DFT results

| Formula | Symmetry | Case | Method | net magnetic moment μ [μ_B/atom] |
|---|---|---|---|---|
| Sn<sub>2</sub>Mn<sub>3</sub>V<sub>3</sub> | P-6m2 | - | PBEsol | 0.45 |
| Pd3AgCoIn | P3m1 | - | SCAN | 0.35 |
| La<sub>2</sub>MnSe<sub>2</sub>Te<sub>2</sub> | - | nanosheet | LDA | 0.71 |
| Ni<sub>6</sub>PdMn | P4/mmm | - | vdW-DF-C09 | 0.78 |